First-principles data

Formula  Functional  Remark  Result
pyrite-type PdAs2 (100)/tetragonal AgGaSe2 (101) interface  r²SCAN+rVV10 with HSE06 band edges  this method failed a lab check: a barrier's change between two metals on one substrate  n-type Schottky barrier 0.44 eV; p-type Schottky barrier 0.95 eV
monoclinic Ni3Sn4 (001)/hexagonal SrAs (10-10) interface  r²SCAN+rVV10 with HSE06 band edges  this method failed a lab check: a barrier's change between two metals on one substrate  n-type Schottky barrier -0.04 eV; p-type Schottky barrier 0.62 eV
OsB2/SiGe (110)  r²SCAN with HSE06 band edges  this method failed its lab check  n-type Schottky barrier 0.79 eV; p-type Schottky barrier 0.24 eV
K(110) on ZrO2(001) (baddeleyite structure)  r²SCAN+rVV10 with HSE06 band edges  -  n-type Schottky barrier 0.44 eV
Rh on In2AsP(110)  r²SCAN with HSE06 band edges  this method failed a lab check: a barrier's change between two contacts on one III–V crystal; this method failed a lab check: a barrier's change between two nitrides or other such compounds on Si or Ge  n-type Schottky barrier 0.04 eV; p-type Schottky barrier 0.71 eV
AuCu3/Ge (001)  r²SCAN with HSE06 band edges  this method failed its lab check  n-type Schottky barrier 0.63 eV; p-type Schottky barrier 0.02 eV
PdBi2/α-In2Se3 monolayer (tetrahedral In down) contact  r²SCAN+rVV10 with HSE06 band edges  this method failed a lab check: a barrier's change between two contacts, against spectra  n-type Schottky barrier 0.158 eV; p-type Schottky barrier 1.379 eV
AuAl2 on ZnSe(001)  r²SCAN with HSE06 band edges  this method failed a lab check: a barrier's change between two contacts on one III–V crystal; this method failed a lab check: a barrier's change between two nitrides or other such compounds on Si or Ge  n-type Schottky barrier 0.82 eV; p-type Schottky barrier 1.47 eV
Ni4B3/H-terminated diamond (001)  r²SCAN with HSE06 band edges  this method failed its lab check  n-type Schottky barrier 4.94 eV; p-type Schottky barrier 0.36 eV
IrSi/Ge (001)  r²SCAN with HSE06 band edges  -  n-type Schottky barrier 0.59 eV; p-type Schottky barrier 0.06 eV
WIr3/Si (110)  r²SCAN with HSE06 band edges  this method failed its lab check  n-type Schottky barrier 0.47 eV; p-type Schottky barrier 0.65 eV
VSi2/Ge (111)  r²SCAN with HSE06 band edges  -  n-type Schottky barrier 0.58 eV; p-type Schottky barrier 0.07 eV